Calculations on NbSbO4 (Pnna) with r2SCAN meta-GGA yield a ΔH_f of -2.3 eV/atom.

With r2SCAN meta-GGA, we obtain for LiPr2Ni2(110) (P4/mbm) a r²SCAN adsorption energy of N of -1.53 eV.

Calculations on Ga3BN4 (Cm) with HSE06 hybrid DFT yield a ΔH_f of -0.5 eV/atom.

With r2SCAN+rVV10, we obtain for CaCdSe2 (P3m1) a ρ of 4.68 g/cm3, a decomposition energy ΔE_d (compound minus competing phases) of 113 meV per atom and a cohesive energy per atom of 3.66 eV/atom.

With HSE06 hybrid DFT, we obtain for BaSr2Mg6N6 (P-31m) a computed band gap E_g of 2.6 eV.

Calculations on TiFeIrGa (F-43m) with r2SCAN+rVV10 yield an atomic volume of 13 Å³/atom.

With GW (G0W0@r2SCAN), we obtain for K28H26O (Cm) a computed band gap E_g of 3.5 eV.

With r2SCAN meta-GGA, we obtain for PrCoGe2 (Cmcm) a ρ of 7.61 g/cm3, a decomposition energy ΔE_d (compound minus competing phases) of -18 meV per atom and a DOS at the Fermi level of 0.37 per eV per atom.

Calculations on Mg4Ag3Tl(001) (P4/mmm) (another cut) with r2SCAN meta-GGA yield an E_surf of 0.7 J/m2.

With r2SCAN meta-GGA, we obtain for In3RhO6 (Ia-3) a hole self-trapping energy of 0.08 eV and a hole polaron level above the VBM of 0.41 eV.

Calculations on interstitial H in InBr (Cmcm) with r2SCAN, against HSE06's band edges yield a donor level below the CBM of 0.68 eV, a defect acceptor level above the valence band edge of 0.81 eV, a depth of the defect's deepest level from the nearer band edge of 0.68 eV and a formation energy of H_i⁺ at the VBM of 0.94 eV.

Calculations on Ga4AsP3(331) (P-43m) with r2SCAN+rVV10 (remark: may be polar) yield an E_surf of 1.2 J/m2.

Calculations on Cs2Mg4SiF14 (C2/m) with r2SCAN meta-GGA yield an elastic shear modulus of 27 GPa and a Young's modulus (Y) of 68 GPa.

With r2SCAN+U, we obtain for BeNiAl4O8(21-30) (P6_3mc) an E_surf of 1.9 J/m2.

Calculations on NaAgAl2(CO3)2(OH)4 (C2/m) with r2SCAN meta-GGA yield a ρ of 3.13 g/cm3, a decomposition energy ΔE_d (compound minus competing phases) of 1 meV per atom and a cohesive energy per atom of 5.00 eV/atom.

Calculations on La5IrS4(001) (I4/m) with r2SCAN meta-GGA yield a r2SCAN E_ads(N2, molecular) of -0.35 eV.